First-principles data

According to ωB97M(2)//PBE0-D3(BJ), the gas-phase reaction ZnMe(nBu) → ZnHMe + C4H8 (C4H8: 1-butene) (remark: not checked against measurements) has a one-step activation enthalpy at 298 K of 181.4 kJ/mol.